{"compound": "BaBPO5", "space_group": "P3221", "system": "(21-30) surface, ending in O over half a plane of O, BaP (out of Ba2BP2O2), O (out of 3 O), O (out of BO2), O, half a plane of O, BaBP (out of Ba2BP2O2), BO2, O, 3 O, O, BO (out of BO2) and BaP, from the bulk band edges", "method": "r2SCAN meta-GGA", "ionization potential [eV]": 7.0}
{"compound": "ordered Hf0.5Zr0.5O2", "space_group": "Pc, no. 7", "system": "defect pair of tantalum incorporated on the hafnium sublattice and a hafnium vacancy, an ordered alloy", "method": "r2SCAN meta-GGA", "remark": "the host may rearrange around Ta_Hf–v_Hf(+1); the host may rearrange around Ta_Hf–v_Hf(0)", "transition level ε(+/0) measured from the VBM [eV]": 0.60}